Simulation summary

## N-bonded H_i⁺ at the (101̄0) 180° domain wall in w-AlN, inversion boundary IDB* with zigzag structure, defect with q = +1, periodic wall area 93 Å² per defect
r2SCAN+rVV10 results
minimum H bond length at the lowest-energy domain-wall site: 1.02 angstrom
Q_B(H), lowest-energy site at the wall: 0.28 e
shortest H bond length in the preferred domain: 1.01 angstrom
q_Bader(H) in the preferred domain: 0.23 e

## an adlayer of OH on Al-terminated Al3Ti(110), 1.4 nm² cell
rev-vdW-DF2 results
φ (coverage 0.7 nm⁻²): 4.11 eV
mean net charge per adsorbate from Bader analysis, coverage 0.7 per nm²: -0.96 e

## an isolated pair of neutral N and Ni atoms, lowest electronic state found, spin-unrestricted
scalar-relativistic r2SCAN results
⟨S²⟩ value at R = 0.9 Å: 3.75
⟨S²⟩ value at R = 1 Å: 3.75
⟨S²⟩ value at R = 1.1 Å: 3.75
⟨S²⟩ value at R = 1.2 Å: 3.75
⟨S²⟩ value at R = 1.3 Å: 3.76
⟨S²⟩ value at R = 1.4 Å: 3.76

## Au₄In₆K [#187], after r2SCAN structural relaxation
HSE06 + Boltzmann transport with a constant relaxation time results
remark: the same calculation in r2SCAN missed its lab check on Hall coefficients for a constant mean free path
low-field ordinary Hall constant at 295 K for a field applied along the a direction (positive if hole-like): 1.58 ×10⁻¹⁰ m³/C
normal Hall coefficient at 295 K in a weak magnetic field parallel to c (negative for n-type conduction): 7.66 ×10⁻¹⁰ m³/C
directionally averaged low-field Hall coefficient R_0 at T = 295 K: 3.61 ×10⁻¹⁰ m³/C

## one NH3 molecule on free-standing monolayer h-BN with a ten-atom hole (two fused rings) whose 8 rim atoms each carry one H, the relaxed defect's two sides differ, and one is called the upper, in its physisorption well on the upper side
r2SCAN+rVV10 results
longest N-H bond length in the molecule: 1.017 Å
maximum displacement d_max of any atom in the sheet: 0.71 angstrom
total spin moment M_s: 0.00 Bohr magnetons

## a CuInP2S6-type monolayer of CuInP2Se6 in its polar form, the polar form is taken with its dipole pointing up, in an applied vertical field D/ε0, positive upward, atoms held fixed
GGA-PBEsol results
remark: not checked against measurements
out-of-plane electronic polarizability per unit area divided by ε_0 (slope of potential step vs. field): 5.56 angstrom

## (CH₃)₃CNH adsorbed on the Si-terminated Mo₃Si(110) surface
rev-vdW-DF2 results
total net Bader charge summed over the adsorbate atoms: -0.69 e
adsorption-induced work function change at a coverage of one adsorbate per 1.35 nm²: -0.52 eV
upper end of the adsorbate's harmonic vibrational spectrum: 3278 cm^-1

## the gas-phase dissociative electron attachment e⁻ + IF → I + F⁻
r2SCAN-D4//ωB97X-D3(BJ) results
remark: not checked against measurements
0 K thermochemical limit for the reaction: -0.60 eV